DFT results

- clean (110) surface of molybdenum, surface Mo atom (bonded to 10 Mo, and to 2 Si of the adsorbate; 0.2 Å above the adsorbate-free surface's top heavy atom) beside the adsorbed product of the step Si2H6 → SiH3* + SiH3*, coverage 0.89 per nm²: r2SCAN on r2SCAN+rVV10 geometries (remark: the product may have lower forms) Mo Bader charge (ground state) 0.18 e, Mo Bader charge (core-hole state, incl. hole charge) -0.35 e